DFT results

Co<sub>2</sub>FeGe<sub>8</sub>Ni [Immm, #71] / DFT-LDA (remark: doubtful: it includes the strain energy of another functional's geometry) / energy of mixing from FeCoGe4 and NiCoGe4 in the Cmmm structure: 3.369 meV/atom